Task: estimate the scalar-relativistic Hartree-Fock result for a two-atom system of uncharged Cl and Os in free space (lowest potential curve found, separated-atom asymptote set to zero) (remark: not checked against measurements; lacks spin-orbit coupling, which matters here).
Answer: interaction potential at an internuclear distance of 1 Å 135.1 eV, interaction potential at an internuclear distance of 1.1 Å 85.64 eV, interaction potential at an internuclear distance of 1.2 Å 54.94 eV, interaction potential at an internuclear distance of 1.3 Å 35.23 eV, interaction potential at an internuclear distance of 1.4 Å 22.09 eV and interaction potential at an internuclear distance of 1.5 Å 13.37 eV

Task: estimate the scalar-relativistic MP2 result for a two-atom system of uncharged Tc and Hg in free space (lowest potential curve found, separated-atom asymptote set to zero) (remark: not checked against measurements).
Answer: interaction potential at an internuclear distance of 2.6 Å 0.140 eV

Q: What does scalar-relativistic MP2 give for an isolated pair of neutral Ni and Os atoms (lowest electronic state found, relative to the separate atoms) (remark: not checked against measurements)?
A: The interaction potential at an internuclear distance of 0.35 Å is 7548.1 eV and the interaction potential at an internuclear distance of 0.9 Å is 239.5 eV.

Task: estimate the scalar-relativistic LDA result for a two-atom system of uncharged C and F in free space (lowest potential curve found, separated-atom asymptote set to zero) (remark: not checked against measurements).
Answer: interaction potential at an internuclear distance of 0.05 Å 11170.9 eV, interaction potential at an internuclear distance of 0.07 Å 7150.1 eV, interaction potential at an internuclear distance of 0.1 Å 4283.0 eV, interaction potential at an internuclear distance of 0.125 Å 3013.4 eV, interaction potential at an internuclear distance of 0.15 Å 2210.4 eV and interaction potential at an internuclear distance of 0.2 Å 1298.5 eV